Simulation summary

At the SevenNet-0 (machine-learned potential) level, V_O× (site 3 of 3) in MgNb₂O₆ (P2₁/c) (36-atom host supercell, chemical potentials taken from the elemental phases) shows an energy of formation of 4.56 eV. According to r2SCAN+D4, a neutral S vacancy (site 3 of 5) in Cd4Zn3S5Te2 (R3m) (42-atom cell, from the pure elements) has an energy of formation of 3.23 eV. According to r2SCAN meta-GGA, V_Au× in AuMg₃Pt₂ (P4/mmm) (54-atom host supercell, chemical potentials taken from the elemental phases) (remark: doubtful) has an energy of formation of 1.03 eV. According to DFT (PBEsol), a neutral Ga-on-Al antisite in Ba2GaAl (R3m) (28-atom cell, from the pure elements) has an energy of formation of -0.39 eV. According to r2SCAN+rVV10, Liᵢ× in HfS₆Sn₂ (P3̄m1) (36-atom host supercell, chemical potentials taken from the elemental phases) (remark: doubtful: it includes the strain energy of another functional's geometry) has an energy of formation of -1.75 eV. According to r2SCAN+SOC, V_Ga× (next to 8 Ga, 2 Hf and 2 Zr) in ordered Hf₀.₅Zr₀.₅Ga₃ (P4/mmm) (32-atom host supercell, chemical potentials taken from the elemental phases) (remark: doubtful: it includes the strain energy of another functional's geometry) has an energy of formation of 0.20 eV. According to PET-MAD-S 1.6 (machine-learned potential), V_Pd× (next to 10 Pd and 2 Y) in Pd₇Y (Fm3̄m) (32-atom host supercell, Pd-rich regime) has an energy of formation of 1.41 eV. At the DFT (PBEsol) level, a neutral As vacancy (site 2 of 2) in TaNbAsP (Pc) (32-atom cell, from the pure elements) shows an energy of formation of 3.93 eV. According to MS1, V_As× (6-fold site) in As₄Rh₆Sc (P6̄m2) (33-atom host supercell, chemical potentials taken from the elemental phases) (remark: doubtful: it includes the strain energy of another functional's geometry) has an energy of formation of 2.65 eV. According to SevenNet-0 (machine-learned potential), a neutral Pd vacancy in Y2IrPdC (P4/mmm) (40-atom cell, from the pure elements) has an energy of formation of 0.86 eV. According to rev-vdW-DF2, V_C× (next to 3 Hf and 3 Mo) in C₃Hf₂Mo₂ (P1̄) (35-atom host supercell, chemical potentials taken from the elemental phases) (remark: doubtful: it includes the strain energy of another functional's geometry) has an energy of formation of 1.90 eV. At the r2SCAN meta-GGA level, a neutral Ni-on-Zr antisite in Zr3PtNi2Zn3 (P31m) (27-atom cell, from the pure elements) shows an energy of formation of 2.36 eV.